DFT results

formula, space group, case, theory, remark, result, experimental value
In₂Al₄N₅As, P3m1, -, r²SCAN+D4, -, mean atomic volume 14 Å³ per atom, -
Mg₃In₂O₆, R3m, -, GGA-PBEsol, -, G_VRH 47.11 GPa; Hill-averaged Young's modulus 126.0 GPa; single-crystal elastic constant C11 207.8 GPa; single-crystal elastic constant C12 130.4 GPa; single-crystal elastic constant C13 78.74 GPa, -
PTlF₆, R3̄, -, HSE06 hybrid DFT, doubtful: it includes the strain energy of another functional's geometry, enthalpy of formation -2.6 eV per atom, -
FeSnNi₆, P4/mmm, -, r2SCAN meta-GGA, -, reflectance (589 nm) 69.69 %; index of refraction at 589 nm 2.377; optical constant k at λ = 589 nm 4.468; index of refraction at 193 nm 1.453; optical constant k at λ = 193 nm 2.025, -
ZrSe₂O₆, P3̄m1, +1.5% isotropic strain within the (0001) plane, HSE06+D3, doubtful: it relaxed to a cell whose proportions differ from the given one's by over 8%, computed lowest direct bandgap 5.589 eV; mh* (harmonic average over directions) 1.805 mₑ; elastic strain energy 3.966 meV/atom; mean biaxial stress (tension positive) 2.559 GPa, -
Ge3Si2C, P3m1, -, GFN1-xTB (tight binding), -, mean atomic volume 20 Å³ per atom, -
Co₂Pt₄AuPd, P4mm, -, EAM (force field), -, lowest zone-center optical phonon frequency (negative if imaginary) 41.38 cm⁻¹, -
HgMgSeTe, Pmn2₁, -, GGA-PBEsol, -, mean atomic volume 30 Å³ per atom, -
CoFe, P3̄m1, -, HSE06 hybrid DFT, -, enthalpy of formation -0.4 eV per atom, -
wurtzite GaAs, P63mc, -1.5% biaxial strain in the (11-20) plane, TASK, -, conduction-band effective mass 0.16 mₑ, "GaAs (phase not stated): electron mass = 0.07 m_e (5e+15 carriers per cm³, 110 to 310 K, thermal EMF)"
LiCd₂AlSe₄, I4̄, -, GGA-PBEsol, -, lowest zone-center optical phonon frequency (negative if imaginary) 48.81 cm⁻¹; mean clamped-ion dielectric constant 6.187; static refractive index n(0) averaged over directions 2.487, -
Sr₃Bi₂O₄Te₂, R3̄m, -, rVV10, -, mh* (harmonic average over directions) 0.221 mₑ, -